First-principles data

LDA gives Cu3PtAs2 (space group P-4m2, tetragonal) (shear strain of +1.5% between the [001] and [110] directions) a DOS within ~0.2 eV of E_F of 0.377 states/eV per atom and an energy relative to the unstrained structure of 0.112 meV per atom.